First-principles data

La2Pd3AlSi4 [P-4m2, tetragonal]; HISS; density of states within about 0.4 eV of the Fermi level 0.251 states/eV per atom
MgLa9Sn2 [P4/mmm, tetragonal], neutral Mg_Sn center, 24-atom supercell; EV93; density of states within about 0.4 eV of the Fermi level 1.339 states/eV per atom
Sr2PtCd3Ga4 [P-4m2, tetragonal]; PBEsol; density of states within about 0.4 eV of the Fermi level 0.439 states/eV per atom
Zr2AgSe4 [I41/amd, tetragonal]; PBEsol; density of states within about 0.4 eV of the Fermi level 0.430 states/eV per atom